DFT results

Q: What does r2SCAN give for RbSn2(AsO4)3 (R-3c, no. 167)?
A: The Rb 4p orbital occupancy per atom is 6.0, the centre of gravity of the occupied Rb 4p states with respect to the top of the valence band is -7.75 eV, the Sn 5s orbital occupancy per atom is 0.6, the centre of gravity of the occupied Sn 5s states with respect to the top of the valence band is -7.43 eV, the Sn 5p orbital occupancy per atom is 0.9 and the centre of gravity of the occupied Sn 5p states with respect to the top of the valence band is -4.80 eV.